Calculated properties

Formula  Case  Functional  Remark  Stable charge from the valence band maximum to the conduction band minimum of Si₀.₇₅Ge₀.₂₅ [e]
near-interface hydrogen interstitial in HfO₂/SiO₂/strained Si₀.₇₅Ge₀.₂₅(001) (lattice-matched in plane to Si)  1.6 Å into the amorphous SiO2 from interface 1, the upper (001) face of Si0.75Ge0.25 against SiO2, bonded to 1 O at charge +1, bonded to 1 Si at charge -1  TASK  one site in one model; shallow levels aren't counted  -1
Si dangling bond (backed by three O) with added OH near the interface of SiO2 on Si0.75Ge0.25(110) strained to Si  4.3 Å into the amorphous SiO2 from interface 2  HISS  one site in one model; shallow levels aren't counted; a lower structure may be missing  0.00